DFT results

Sn2ClF3 [P213]
functional: HSE06
calculated bandgap energy: 4.52 eV

cinnabar (mercuric sulfide) [P3₂21]
functional: HSE06
calculated bandgap energy: 2.21 eV
experiment: band gap 2.1 eV (red form)

Lu2AgCuTe4 [Cm]
functional: r2SCAN+rVV10
calculated bandgap energy: 0.92 eV

tetragonal Li₂BaSiS₄ [I-42m]
functional: HSE06
calculated bandgap energy: 3.71 eV